Q: What does rSCAN give for wurtzite AlN in P63mc (-2.25% uniaxial strain along [11-20])?
A: The energy relative to the unstrained structure is 6.148 meV atom⁻¹ and the uniaxial tensile stress (negative in compression) is -8.493 GPa.

Task: estimate the Tersoff (force field) result for SiGe in P-3m1 (+2.4% uniaxial strain along [0001]).
Answer: energy relative to the unstrained structure 5.943 meV atom⁻¹ and uniaxial tensile stress (negative in compression) 3.714 GPa

Q: What does r2SCAN give for monteponite (CdO) (+2.4% uniaxial strain along [111])?
A: The energy relative to the unstrained structure is 3.353 meV atom⁻¹ and the uniaxial tensile stress (negative in compression) is 3.512 GPa.

Q: What does PBEsol+D3(BJ) give for BeO in P42/mnm (+1.5% shear strain between [100] and [001])?
A: The energy relative to the unstrained structure is 0.643 meV atom⁻¹ and the shear stress is 1.966 GPa.

Q: What does PET-OMat-S (machine-learned potential) give for AlB2-type ZrB2 (-0.8% biaxial strain in the (11-20) plane)?
A: The energy relative to the unstrained structure is 2.373 meV atom⁻¹ and the mean in-plane stress (negative in compression) is -4.730 GPa.

Task: estimate the PBE result for Al2PAs in P3m1 (+3.6% biaxial strain in the (0001) plane).
Answer: energy relative to the unstrained structure 28.38 meV atom⁻¹ and mean in-plane stress (negative in compression) 5.389 GPa

Q: What does PET-OMat-S (machine-learned potential) give for TaN in P-62m (+3% shear strain between [11-20] and [1-100])?
A: The energy relative to the unstrained structure is 5.232 meV atom⁻¹ and the shear stress is 4.645 GPa.

Q: What does PBEsol give for CaF2 in Fm-3m (+1.5% uniaxial strain along [001], other dimensions held)?
A: The energy relative to the unstrained structure is 1.049 meV atom⁻¹ and the uniaxial tensile stress (negative in compression) is 2.415 GPa.

Q: What does LDA give for cubic Ca3PCl3 (+3% biaxial strain in the (001) plane, other dimensions held)?
A: The energy relative to the unstrained structure is 16.29 meV atom⁻¹ and the mean in-plane stress (negative in compression) is 3.236 GPa.

Task: estimate the MEAM (force field) result for B1 TiC (-1% uniaxial strain along [111]).
Answer: energy relative to the unstrained structure 1.120 meV atom⁻¹ and uniaxial tensile stress (negative in compression) -3.321 GPa

Task: estimate the PET-OMat-S (machine-learned potential) result for Sc2AlN3 in P-3m1 (+3% biaxial strain in the (10-10) plane).
Answer: energy relative to the unstrained structure 23.90 meV atom⁻¹ and mean in-plane stress (negative in compression) 11.45 GPa

Task: estimate the PBE result for cubic Mg2Si (+2.4% uniaxial strain along [111]).
Answer: energy relative to the unstrained structure 3.916 meV atom⁻¹ and uniaxial tensile stress (negative in compression) 2.332 GPa

Task: estimate the GFN1-xTB (tight binding) result for SiC in P3m1 (-0.75% biaxial strain in the (0001) plane).
Answer: energy relative to the unstrained structure 1.915 meV atom⁻¹ and mean in-plane stress (negative in compression) -3.586 GPa

Task: estimate the PBEsol result for ScGaAl2N4 in P-42m (+3.6% biaxial strain in the (001) plane, other dimensions held).
Answer: energy relative to the unstrained structure 32.77 meV atom⁻¹ and mean in-plane stress (negative in compression) 12.04 GPa

Q: What does PET-MAD-S 1.6+D3(BJ) (machine-learned potential) give for rock salt SrS (+2.4% uniaxial strain along [111])?
A: The energy relative to the unstrained structure is 3.321 meV atom⁻¹ and the uniaxial tensile stress (negative in compression) is 1.675 GPa.

Task: estimate the LDA result for ZrO2 in P42/nmc (+1% uniaxial strain along [110]).
Answer: energy relative to the unstrained structure 1.544 meV atom⁻¹ and uniaxial tensile stress (negative in compression) 4.551 GPa

Task: estimate the PBE result for Sn2GeSi in P-4m2 (+2.4% biaxial strain in the (001) plane).
Answer: energy relative to the unstrained structure 8.085 meV atom⁻¹ and mean in-plane stress (negative in compression) 1.938 GPa

Q: What does PET-MAD-S 1.6 (machine-learned potential) give for Li in Im-3m (-4.5% biaxial strain in the (001) plane)?
A: The energy relative to the unstrained structure is -0.248 meV atom⁻¹ and the mean in-plane stress (negative in compression) is 0.235 GPa.

Task: estimate the PET-OMAD-S+D3(BJ) (machine-learned potential) result for sphalerite ZnTe (+3% uniaxial strain along [111]).
Answer: energy relative to the unstrained structure 6.157 meV atom⁻¹ and uniaxial tensile stress (negative in compression) 2.441 GPa

Q: What does PBE give for MgMoN2 in P63/mmc (-1% biaxial strain in the (0001) plane)?
A: The energy relative to the unstrained structure is 4.098 meV atom⁻¹ and the mean in-plane stress (negative in compression) is -6.803 GPa.

Q: What does TPSS give for MgBe2N2 in P-3m1 (+0.5% uniaxial strain along [0001])?
A: The energy relative to the unstrained structure is 0.212 meV atom⁻¹ and the uniaxial tensile stress (negative in compression) is 1.903 GPa.

Task: estimate the GFN1-xTB (tight binding) result for zinc-blende AlP in F-43m (+1% biaxial strain in the (001) plane, other dimensions held).
Answer: energy relative to the unstrained structure 1.984 meV atom⁻¹ and mean in-plane stress (negative in compression) 1.429 GPa

Task: estimate the PET-OMat-S (machine-learned potential) result for InAl2PAs2 in P3m1 (-2.25% uniaxial strain along [1-100], other dimensions held).
Answer: energy relative to the unstrained structure 4.416 meV atom⁻¹ and uniaxial tensile stress (negative in compression) -2.634 GPa

Q: What does PBEsol give for half-Heusler YNiSb (+1.2% biaxial strain in the (001) plane)?
A: The energy relative to the unstrained structure is 4.031 meV atom⁻¹ and the mean in-plane stress (negative in compression) is 2.655 GPa.

Q: What does PBE give for zinc-blende ZnS in F-43m (-1.2% biaxial strain in the (001) plane)?
A: The energy relative to the unstrained structure is 1.901 meV atom⁻¹ and the mean in-plane stress (negative in compression) is -1.096 GPa.

Task: estimate the PET-MAD-S 1.6 (machine-learned potential) result for rock-salt PbSe in Fm-3m (-3% uniaxial strain along [001]).
Answer: energy relative to the unstrained structure 10.38 meV atom⁻¹ and uniaxial tensile stress (negative in compression) -3.933 GPa

Q: What does PET-MAD-S 1.6 (machine-learned potential) give for Li2CN2 in I4/mmm (+1.5% biaxial strain in the (001) plane)?
A: The energy relative to the unstrained structure is 1.066 meV atom⁻¹ and the mean in-plane stress (negative in compression) is 0.964 GPa.

Q: What does PBEsol give for calcite CaCO3 (+0.8% biaxial strain in the (0001) plane)?
A: The energy relative to the unstrained structure is 0.575 meV atom⁻¹ and the mean in-plane stress (negative in compression) is 1.095 GPa.

Q: What does Vashishta (force field) give for zinc blende InP in F-43m (-3% uniaxial strain along [001])?
A: The energy relative to the unstrained structure is 4.206 meV atom⁻¹ and the uniaxial tensile stress (negative in compression) is -1.710 GPa.

Q: What does r2SCAN give for AlBP2 in P3m1 (-1.5% uniaxial strain along [1-100])?
A: The energy relative to the unstrained structure is 2.254 meV atom⁻¹ and the uniaxial tensile stress (negative in compression) is -2.982 GPa.

Q: What does r2SCAN give for rutile SnO2 (-2% biaxial strain in the (001) plane)?
A: The energy relative to the unstrained structure is 10.82 meV atom⁻¹ and the mean in-plane stress (negative in compression) is -6.982 GPa.

Q: What does PBEsol give for NaZnSb in P4/nmm (+2% biaxial strain in the (001) plane, other dimensions held) (remark: doubtful)?
A: The energy relative to the unstrained structure is 5.095 meV atom⁻¹.